Computed values

With r2SCAN+rVV10, we obtain for the reaction Zn-O + H2 → Zn-H + H-O of one molecule with one Zn-O bond in vitreous ZnSnO$_{3}$ (after reaction at a representative 1.99 Å Zn–O bond, attacked Zn with 4 O neighbours, leaving O with 4 Zn at 90°, 109°, 113° to the bond) (remark: a learned potential made the glass; other bonds change too; reducing the cations instead may be far more favourable) a Zn–O distance (attacked atom to leaving atom) of 3.13 Å, a distance between the attacked Zn and the attacking H of the molecule of 1.64 Å, a H···H distance (attacking atom of the molecule to transferred atom) of 3.16 Å and a distance of the transferred hydrogen atom from the leaving oxygen atom of 0.98 Å.